Li2CdSnGe2 (R3m) / DFT-PBEsol / formation energy: -0.20 eV atom⁻¹
Cu2ZnTiS4 (I-4) / DFT-PBEsol / formation energy: -0.77 eV atom⁻¹
Ni3GeS4O (P-6m2) / DFT-PBEsol (remark: doubtful: it includes the strain energy of another functional's geometry) / formation energy: -0.29 eV atom⁻¹
BaPbSn2O6 (P4/mmm) / DFT-PBE (remark: doubtful: it includes the strain energy of another functional's geometry) / formation energy: -1.60 eV atom⁻¹